PBEsol on HSE06 geometries predicts that a La–Zr defect pair (LaHf–ZrHf) in baddeleyite-type HfO<sub>2</sub> (charge 0, spin 1/2, about C1 symmetry, nucleus: Hf with 7 O at 2.02 to 2.46 Å, 2.04 Å from the atom with the most spin) has an atomic spin population (Voronoi partitioning) of -0.009 electrons.
r2SCAN on HSE06 geometries predicts that a vanadium-for-Si substitution next to an interstitial H atom in 4H-SiC in P6<sub>3</sub>mc (4H polytype, charge -2, spin 1, on the quasi-cubic site of Si, about Cs symmetry, nucleus: Si with 4 C at 1.83 to 1.93 Å and 1 H at 1.87 Å, 2.94 Å from the atom with the most spin, mean of 2 alike) has an atomic spin population (Voronoi partitioning) of 0.012 electrons.